Calculated properties

When a (1 0 1)-oriented surface of Rb$_4$SSe (space group P4/mmm) (d$_{slab}$ = 4.5 Å) is calculated with r2SCAN meta-GGA, the ionization potential is 3.01 eV. We ran DFT-LDA on the (110) surface of TiVRuSn (space group F-43m) (11.1 Å film) and found that its density of states within about 0.2 eV of the Fermi level is 0.947 states/eV per atom, its spin polarisation near the Fermi level is 20.52 % and its largest spin moment on one atom is 2.053 μB. We ran DFT-LDA on the point defect Mn$_{As}$ (6-fold site) in As$_2$Se$_3$ (space group C2/m) (1-in-12 replacement) and found that its net spin moment of the cell is 4 μB and its largest spin moment on one atom is 3.561 μB. We ran PET-OMat-S (machine-learned potential) on the (101) surface of PtGaSi (space group P4/nmm) (10.1 Å film) and found that its surface energy is 0.72 J/m2. When a (0 1 0)-oriented surface of Mg$_2$CdHgSe$_4$ (space group Cm) (d$_{slab}$ = 8.6 Å) is calculated with DFT (PBEsol), the surface energy is 0.37 J/m2. We ran SOGGA on Sc4Ru2ZnGa (space group R-3m) and found that its density of states within about 0.2 eV of the Fermi level is 0.579 states/eV per atom. We ran MACE-MPA-0 (machine-learned potential) on the point defect Ga$_{Al}$ in Pt$_2$CuAl (space group I4/mmm) (1-in-8 replacement) and found that its substitution energy is 0.87 eV. We ran HSE06 hybrid DFT on the point defect Ti$_{Au}$ in A15 Ta$_3$Au (space group Pm$\bar{3}$n) (1-in-8 replacement) and found that its density of states within about 0.4 eV of the Fermi level is 0.759 states/eV per atom. We ran r2SCAN meta-GGA on a (10$\bar{1}$0)-oriented surface of MgNi$_2$In (space group P6$_3$/mmc) (d$_{slab}$ = 11.1 Å) and found that its work function is 4.48 eV. We ran DFT (PBEsol) on layered LiRhO$_2$ (space group R$\bar{3}$m) and found that its volume is 9.3 Å³/atom. We ran HSE06 hybrid DFT on Mn3Fe2Co2 (space group R3m) and found that its theoretical band gap is 0.00 eV. We ran HSE06 hybrid DFT on the point defect Pd$_{Ir}$ in Sr$_2$IrNi (space group R3m) (1-in-7 replacement) and found that its density of states within about 0.4 eV of the Fermi level is 0.484 states/eV per atom. When a (10$\bar{1}$0)-oriented surface of Cu$_5$In (space group P$\bar{6}$2m) (d$_{slab}$ = 4.0 Å) is calculated with r2SCAN meta-GGA, the theoretical band gap is 0.00 eV. We ran r2SCAN+D3(BJ) on As substituting for Se (site 2 of 2) in Ti3S4Se2 (space group P3m1) (1 in 8) and found that its density of states within about 0.4 eV of the Fermi level is 0.240 states/eV per atom. We ran HSE06 hybrid DFT on a (11$\bar{2}$0)-oriented surface of SrIn$_2$P$_2$ (space group R$\bar{3}$m) (d$_{slab}$ = 4.1 Å) and found that its ionization potential is 4.07 eV. We ran DFT (PBEsol) on NbVRu$_2$ (space group P4/mmm) and found that its lowest optical phonon at the zone centre (negative if imaginary) is 121.7 cm⁻¹. We ran optPBE-vdW on the point defect Ga$_{Si}$ in Ni$_6$BSi$_2$ (space group P31m) (1-in-6 replacement) and found that its substitution energy is 0.54 eV. When a (1 0 1)-oriented surface of Cs$_2$TeCl$_4$I$_2$ (space group I4/mmm) (d$_{slab}$ = 6.3 Å) is calculated with HSE06 hybrid DFT, the theoretical band gap is 3.01 eV. When CaMg$_2$SbAs (space group P3m1) is calculated with HSE06 hybrid DFT, the lattice constant a is 4.506 Å, the lattice constant c is 7.350 Å, the density is 3.667 g/cm³, the mean distance to the nearest neighbour is 2.809 Å and the mean distance from Sb to its 4 nearest neighbours is 2.821 Å. When the (001) surface of LiVSi2O6 (space group C2/c) (7.4 Å film) is calculated with SevenNet-0 (machine-learned potential), the surface energy is 1.14 J/m2. We ran MACE-MPA-0 (machine-learned potential) on Y$_2$C$_3$N$_6$ (space group C2/m) and found that its shear modulus (Hill average) is 41.92 GPa, its Young's modulus (Hill average) is 111.9 GPa, its Poisson's ratio (Hill average) is 0.335, its longitudinal speed of sound in a polycrystal is 6.982 km/s, its transverse speed of sound in a polycrystal is 3.478 km/s and its elastic Debye temperature is 494.5 K. When a (1 0 0)-oriented surface of K$_3$InBr$_4$ (space group I4/mmm) (d$_{slab}$ = 9.8 Å) is calculated with HSE06 hybrid DFT, the theoretical band gap is 3.47 eV. When Hf$_4$Zr$_2$CN$_5$ (space group C2/m) is calculated with r2SCAN meta-GGA, the shortest distance between two atoms is 2.251 Å. We ran DFT (PBEsol) on a neutral Mg vacancy (site 2 of 3) in Mg3Cd5S8 (space group R3m) (48-atom cell) (remark: doubtful: the moment doesn't fit the electron count, so bands are partly filled on this k-mesh) and found that its net spin moment of the cell is 1.558 μB and its largest spin moment on one atom is 0.221 μB.